DFT results

formula, space group, case, method, remark, result
amorphous SiO2 on amorphous InGaZnO4 (model 2), -, "O atom (bonded to 1 N at 1.45 Å, 1 Ga at 1.97 Å and 1 In at 2.13 Å; bonded to the added N; 1.6 Å into the amorphous InGaZnO4 from the interface) at an O vacancy with added N (charge +1; 2.2 Å into the amorphous InGaZnO4 from the interface) in a stack", PBEsol ΔSCF on HSE06 geometries, atoms' shifts narrowly missed their lab check; one small model of the interface; includes a wider rearrangement of the stack; atoms move off their sites, O 1s core-level shift (CLS) referenced to the same atom in the defect-free cell 0.89 eV; O 1s initial-state shift referenced to the same atom without the defect 0.68 eV; final-state term of ΔE_B(O 1s) relative to the same atom in the defect-free model 0.21 eV
reaction Ni(tmeda)Cl2* → Ni(tmeda)Cl* + Cl* on Al-terminated Ni2Al3(10-11), -, tmeda: tetramethylethylenediamine, rev-vdW-DF2, this method puts whole depositions too far uphill, ΔE_rxn (species adsorbed separately) -0.62 eV
MgO, Fm-3m, "Ti on Mg's site next to interstitial H, charge 0, spin 1/2, about Cs symmetry, nucleus: O with 5 Mg at 2.11 to 2.12 Å and 1 Ti at 2.18 Å, 2.18 Å from the atom with the most spin", DD-PBE0 on HSE06 geometries, -, isotropic ¹⁷O hyperfine constant A_iso 1.48 MHz; ¹⁷O anisotropic HFCC A_aniso (A∥ = A_iso + 2A_aniso) -2.36 MHz; ¹⁷O quadrupole coupling constant -0.65 MHz; integrated spin magnetization in the atom's Voronoi volume 0.019 electrons
"H adatom on Al-precovered (17.2 per nm²), Al-terminated Al₃Ta(110)", -, 1.4 nm² cell, RPBE//rev-vdW-DF2, the same calculation in rev-vdW-DF2 missed its lab check on clean surfaces, formation energy referenced to gas-phase H₂ 0.14 eV; shift in adsorption energy vs. the clean surface (positive if weaker) -0.01 eV
reaction of Si(OH)₃(OGe(OH)₃) with H₂O₂ in water to yield Si(OH)₃(OOH) and Ge(OH)₄, -, "undissociated molecules at 1 mol/L in pure water, no explicit solvent", r2SCAN-D4/SMD//B3LYP-D4, checked against only a few measurements, Gibbs free energy change for the reaction at 25 °C 16.4 kJ mol⁻¹
gaseous ScCp2Br⁻, -, "doublet, anion of: bromobis(cyclopentadienyl)scandium", ωB97X-D3(BJ), -, shortest center-to-ligand Sc-C distance 2.476 Å; max. central atom-ligand distance d(Sc-C) 2.533 Å; R_Sc–Br 2.649 Å; θ_min(Br–Sc–Cp) 111 deg; largest Br–Sc–Cg angle (Cg = Cp ring centroid) 114 deg; ∠Cp–Sc–Cp 135 deg
addition reaction Ta((CH₃)₃CN)(N(CH₃)₂)3 + HCl → Ta((CH₃)₃CNH)(N(CH₃)₂)3Cl in the gas phase, -, -, r2SCAN-D4//ωB97X-D3(BJ), not checked against measurements, H(products) − H(reactants) at 298 K -151.6 kJ mol⁻¹
Ge(001)-(2×1) with no spectator adsorbates around the reaction site, -, "reaction NH2* → NH* + H* (decomposition of an adsorbed fragment; the group's H moves to a surface Ge atom that is two bonds from its site, and its N atom bonds to a surface Ge atom that is bonded to its site) at neighbouring atoms of two dimers in one row (Ge-NH2 and Ge-H), 2.56 nm² cell", transition-state theory on rev-vdW-DF2//r2SCAN+rVV10, "r2SCAN+rVV10 missed its lab check on barriers; a spin crossing wasn't calculated; a state with two lone dangling bonds may have a lower, spin-polarized form; may be too high, as neighbouring dimers tilt alike at a saddle", log10 of k in 1/s for the activated step at a temperature of 300 °C -2.5; log10 of k in 1/s for the activated step at a temperature of 400 °C -0.3; log10 of k in 1/s for the activated step at a temperature of 500 °C 1.3
amorphous In-Zn oxide (In:Zn = 5:1), -, "Zn atom (bonded to 3 O; to 4 O without the defect; 1.71 Å from the defect) at an O vacancy (charge 0; the missing O was bonded to 2 In and 1 Zn; nearest metals Zn at 1.7 Å, In at 2.1 Å, In at 2.5 Å, Zn at 2.7 Å and In at 3.0 Å)", r²SCAN, not checked against measurements; a learned potential made the glass; it may ionize in a larger cell; with the core hole its sign may differ, initial-state ΔBE(Zn 1s) vs. the Zn mean in the defect-free film 0.83 eV; defect-induced initial-state shift in the Zn 1s binding energy of the same atom 0.92 eV
"Ir(111), with a quarter layer of O in fcc hollows (2×2)", -, "Cl atom (bonded to Ir of the surface) of reacted WOCl4 (split into Cl3OW (on Ir and O) and Cl (on Ir)), coverage 0.98 per nm²", RPBE ΔSCF on r2SCAN+rVV10 geometries, not checked against measurements; other products may be lower, "BE(Cl 2p3/2) + Φ(adsorbate-free surface) − BE(Cl 2p3/2, Cl bonded to W in WOCl₄ gas) -3.45 eV"
bare (0001)-oriented slab of hexagonal La₂O₃, -, "C atom (bonded to O and Mo, and to La of the surface) of intact adsorbed Mo(CO)6, coverage 0.83 per nm²", PBEsol ΔSCF on r2SCAN+rVV10 geometries, "not checked against measurements; a bond of the surface opens; a little less sure, as it converged slowly", C 1s CLS relative to the C bonded to O and Mo in gas-phase molybdenum hexacarbonyl -2.47 eV
Mg at the Σ3 (112)[11̄0] symmetric tilt grain boundary (coherent twin) in bcc W, -, "substituting for W, 2.71 solute atoms per nm²", PBEsol + Landauer transport, the same calculation in r2SCAN missed its lab check on pure metals' clean boundaries; the functionals differ widely on the added resistance; may not be converged, additional specific resistance due to the solute 0.356 fΩ m²; RA 1.32 fΩ m²; 1 − T̄ (T̄ = mean electron transmission probability) 54.9 %; Landauer conductance per unit area 0.4157 ×10¹⁵ S/m²